DFT results

triclinic PuNaGe2Br8 in P-1 / r²SCAN+U / enthalpy of formation: -1.22 eV/atom
monoclinic Np2TlRb3Te6 in C2/m / r²SCAN+rVV10 / enthalpy of formation: -1.14 eV/atom